Calculations on Ba on Hf's site next to In on Hf's site in monoclinic HfO2 [P21/c] with r2SCAN meta-GGA (remark: the host may rearrange around Ba_Hf–In_Hf(0); the host may rearrange around Ba_Hf(+1); a lower state of Ba_Hf(+1) may be missing) yield a binding energy (positive if they attract) (Ba_Hf(+1) + In_Hf(-1) → Ba_Hf–In_Hf(0)) of 0.98 eV.